Q: What does HSE06 give for a platinum-on-palladium substitution in Cu2Pd2Sn in C2/m, no. 12 (1/12 substitution)?
A: The ΔE_sub is 0.1 eV.